Computed values

Formula & Symmetry & System & Theory & Average lattice thermal conductivity at 300 K (BTE, r2SCAN) with the atomic mass of one element changed [W/(m·K)] & Maximum directional κL at 300 K from the r2SCAN phonon Boltzmann transport equation with one element's mass modified [W/(m·K)] & Lattice thermal conductivity along the least conductive direction at 300 K (BTE, r2SCAN, one element's atomic mass modified) [W/(m·K)] & κL,max/κL,min at 300 K (r²SCAN, BTE, mass of one element modified) & Isotopically pure average lattice thermal conductivity at 300 K (r2SCAN, BTE, one element's mass changed) [W/(m·K)] & Average frequency-normalised phonon broadening at 300 K from Boltzmann transport in r2SCAN with a modified mass for one element [%] \\
\hline
chalcopyrite-type zinc tin phosphide & - & temperature: 300, mass of: Sn, mass: 72.6 & Boltzmann equation in r2SCAN, with Sn's mass set to 72.6 & 37.51 & 37.61 & 37.32 & 1.01 & 40.53 & 0.71 \\
Mg4Te3S & Pmm2 & temperature: 300, mass of: Mg, mass: 112.4 & Boltzmann equation in r2SCAN+rVV10, with Mg's mass set to 112.4 & 5.64 & 6.52 & 4.93 & 1.32 & 5.87 & 1.10 \\
In2Ag2Te3S & C2 & temperature: 300, mass of: Ag, mass: 63.5 & Boltzmann equation in r2SCAN+rVV10, with Ag's mass set to 63.5 & 1.01 & 1.11 & 0.85 & 1.30 & 1.01 & 5.66 \\
ZnMg4Se5 & R3m & temperature: 300, mass of: Mg, mass: 65.4 & Boltzmann equation in r2SCAN, with Mg's mass set to 65.4 & 12.06 & 12.94 & 10.30 & 1.26 & 12.68 & 0.93 \\
Cd2GeSiP4 & I-4 & temperature: 300, mass of: Cd, mass: 24.3 & Boltzmann equation in r2SCAN, with Cd's mass set to 24.3 & 21.83 & 22.42 & 21.53 & 1.04 & 22.41 & 0.76 \\
Mg3Se2S & P-3m1 & temperature: 300, mass of: S, mass: 79.0 & Boltzmann equation in r2SCAN, with S's mass set to 79 & 6.23 & 6.87 & 5.91 & 1.16 & 6.38 & 3.23 \\
wurtzite-stannite CZGS & - & temperature: 300, mass of: Ge, mass: 28.1 & Boltzmann equation in r2SCAN, with Ge's mass set to 28.1 & 8.13 & 8.95 & 7.23 & 1.24 & 8.22 & 2.60 \\
ditellurium pentoxide & P21 & temperature: 300, mass of: O, mass: 127.6 & Boltzmann equation in r2SCAN, with O's mass set to 127.6 & 3.10 & 4.27 & 1.45 & 2.95 & 3.12 & 1.41 \\